Task: estimate the HSE06 on r2SCAN geometries result for an O atom (bonded to 1 Ga and 3 Zn; 3.49 Å from the defect) at an O vacancy holding one H (charge -1; as H on metal; the missing O was bonded to 1 In, 1 Ga and 1 Zn; nearest metals Zn at 1.8 Å, In at 2.4 Å, Ga at 2.8 Å, In at 2.9 Å and Zn at 3.0 Å) in underdense amorphous InGaZnO4 of density 5.53 g/cm³ (remark: such values missed their lab check; a learned potential made the glass; metals trap two of the electrons, and in HSE06 such forms are almost never as stable as charge +1; includes a lasting rearrangement of the glass).
Answer: ¹⁷O quadrupolar coupling constant C_Q 2.12 MHz

Q: What does rev-vdW-DF2 give for surface decomposition of SiH2I2* to SiH2I* + I* on the Si termination of CoSi2(111) (remark: not checked against measurements)?
A: The reaction energy at infinite separation of the adsorbed species is -1.33 eV.

Q: What does r2SCAN-D4/SMD//B3LYP-D4 with 12 explicit outer waters give for [Ni(NH2OH)(H2O)5]²⁺(aq) + NH2OH(aq) ⇌ [Ni(NH2OH)2(H2O)4]²⁺(aq) + H2O (ligand, in any protonation state: hydroxylamine) (remark: the same calculation in ωB97M-V/SMD missed its lab check; the method's mean absolute error on like measurements is 1.9 log units)?
A: The log10 of the association constant at 25 °C is 2.6.

Task: estimate the PBE0-D3(BJ) on r2SCAN+rVV10 geometries result for the reaction Al-O + H2O → Al-OH + H-O of one molecule with one Al-O bond in Al3O3N glass (at one 1.77 Å bond picked for a low product, with the attacked Al bonded to 3 O and 1 N, and the leaving O to 3 Al at angles of 92° and 134° to the bond) (remark: a learned potential made the glass).
Answer: calculated Γ-point band gap of the cell before the molecule is introduced 5.47 eV